Computed values

When AgPd7 (No. 12) is calculated with AM05 (remark: doubtful: it includes the strain energy of another functional's geometry), the alloy formation energy referenced to the P63/mmc phases of silver and palladium is -13.43 meV per atom.

When Ag3Pd5 (No. 44) is calculated with EAM (force field), the alloy formation energy referenced to the P63/mmc phases of silver and palladium is 64.24 meV per atom.